Li3Y2PaS6 (C2/m)
functional: DFT-HSE06
computed E_gap: 0.00 eV